Compound	Case	Functional	Remark	Result
a-InGaZnO (In:Ga:Zn = 2:3:1)	O atom (bonded to 2 In and 1 Ga; 2.58 Å from the defect) at an O vacancy holding two H (charge 0; as two H on metals; the missing O was bonded to 1 In, 2 Ga and 1 Zn; nearest metals Ga at 2.0 Å, Ga at 2.2 Å, In at 2.3 Å, Zn at 2.8 Å and Ga at 3.4 Å)	HSE06 on r²SCAN geometries	such values missed their lab check; a learned potential made the glass	¹⁷O quadrupole coupling C_Q (eQV_zz/h) 5.16 MHz
a-InGaZnO (In:Ga:Zn = 10:1:1)	O atom (bonded to 3 In; 3.95 Å from the defect) at interstitial H (charge -1; as H on metal; nearest metals In at 1.9 Å, In at 2.0 Å, Zn at 2.5 Å, In at 3.0 Å and In at 3.6 Å)	HSE06 on r²SCAN geometries	such values missed their lab check; a learned potential made the glass; usually not the lowest form at this charge	¹⁷O quadrupole coupling C_Q (eQV_zz/h) 5.20 MHz
amorphous In-Zn oxide (In:Zn = 1:3)	O atom (bonded to 4 Zn; 2.90 Å from the defect) at an O vacancy (charge 0; the missing O was bonded to 1 In and 3 Zn; nearest metals Zn at 1.6 Å, Zn at 1.8 Å, Zn at 1.8 Å, In at 2.6 Å and Zn at 3.1 Å)	LAK on r²SCAN geometries	such values missed their lab check; a learned potential made the glass	¹⁷O quadrupole coupling C_Q (eQV_zz/h) 0.89 MHz
amorphous InGaZnO<sub>4</sub> (a-InGaZnO<sub>4</sub>)	O atom (bonded to 3 In and 1 Zn; 3.30 Å from the defect) at an O vacancy holding one H (charge -1; as H on metal; the missing O was bonded to 2 In and 1 Zn; nearest metals In at 1.8 Å, In at 1.9 Å, Zn at 2.2 Å, Ga at 2.8 Å and Ga at 3.0 Å)	r²SCAN	such values missed their lab check; a learned potential made the glass; the structure isn't a minimum in HSE06; it may ionize in a larger cell; metals trap two of the electrons, and in HSE06 such forms are almost never as stable as charge +1	¹⁷O quadrupole coupling C_Q (eQV_zz/h) 2.10 MHz; EFG tensor asymmetry 0.85